DFT results

PBEsol run on In2SbAsS6Se2 [P1] finished: formation energy referenced to the P1 phases of InAsS3Se and InSbS3Se = 2.218 meV/atom